Within r²SCAN, Sc5Pt4In [P4/mmm] is found to have a lightness (L*) of 73, an a* value of 2, a color parameter b* of 21 and a CIELAB chroma of 21.

Within r²SCAN, Sc3Rh2In [P4/mmm] is found to have a lightness (L*) of 73, an a* value of 0.00, a color parameter b* of 7 and a CIELAB chroma of 7.

tetragonal Ba3Nb2O7 [I4/mmm, No. 139] was studied in r²SCAN, where its lightness (L*) equals 24, its a* value equals 43, its color parameter b* equals -14 and its CIELAB chroma equals 45.

Within r²SCAN, orthorhombic TiTaZn [Cmme, No. 67] is found to have a lightness (L*) of 77, an a* value of 0.00, a color parameter b* of 1 and a CIELAB chroma of 1.

tetragonal Ti4Co5Al [P4/mmm, No. 123] was studied in r²SCAN, where its lightness (L*) equals 76, its a* value equals 0.00, its color parameter b* equals -3 and its CIELAB chroma equals 3.

Within r²SCAN+rVV10, trigonal La2PI2 [P-3m1, No. 164] is found to have a lightness (L*) of 49, an a* value of -3, a color parameter b* of -8 and a CIELAB chroma of 8.

La3Rh2Ge4 [C2/m] was studied in r²SCAN, where its lightness (L*) equals 74, its a* value equals 2, its color parameter b* equals 3 and its CIELAB chroma equals 4.

Within r²SCAN, cubic LaB6 [Pm-3m, No. 221] is found to have a lightness (L*) of 54, an a* value of -15, a color parameter b* of -8 and a CIELAB chroma of 17.

Within r²SCAN, monoclinic Ni4Zn3Ga2 [C2/m, No. 12] is found to have a lightness (L*) of 75, an a* value of 3, a color parameter b* of 7 and a CIELAB chroma of 8.

TaSe5 [Cmcm] was studied in r²SCAN+rVV10, where its lightness (L*) equals 67, its a* value equals 2, its color parameter b* equals 8 and its CIELAB chroma equals 8.

tetragonal Y2NiGa8 [P4/mmm, No. 123] was studied in r²SCAN, where its lightness (L*) equals 84, its a* value equals -1, its color parameter b* equals -1 and its CIELAB chroma equals 1.

tetragonal CaMn2Si2 [I4/mmm, No. 139] was studied in r²SCAN, where its lightness (L*) equals 78, its a* value equals -2, its color parameter b* equals 9 and its CIELAB chroma equals 9.

Ti6C4Sb [Cmcm] was studied in r²SCAN, where its lightness (L*) equals 74, its a* value equals 1, its color parameter b* equals -1 and its CIELAB chroma equals 2.

Within r²SCAN, tetragonal Ba2Ag4In3Sn [P-4m2, No. 115] is found to have a lightness (L*) of 85, an a* value of -4, a color parameter b* of 12 and a CIELAB chroma of 13.

Within r²SCAN, tetragonal LaPdAlSi2 [I-4m2, No. 119] is found to have a lightness (L*) of 74, an a* value of 0.00, a color parameter b* of -5 and a CIELAB chroma of 5.

Within r²SCAN, orthorhombic La2Ag2Au [Amm2, No. 38] is found to have a lightness (L*) of 79, an a* value of 1, a color parameter b* of 12 and a CIELAB chroma of 13.